First-principles data

At the HSE06 (with PBE's spin-orbit coupling added) level, AuGaO3 (Pmma) (gap: HSE06, wavelength: 589, thickness: 500) shows a theoretical offset of the smallest direct gap above the band gap in the presence of spin-orbit interaction of 0.22 eV.
At the HSE06 (with PBE's spin-orbit coupling added) level, LiZr2N3 (C2/m) (gap: HSE06, wavelength: 589, thickness: 500) shows a theoretical offset of the smallest direct gap above the band gap in the presence of spin-orbit interaction of 0.27 eV.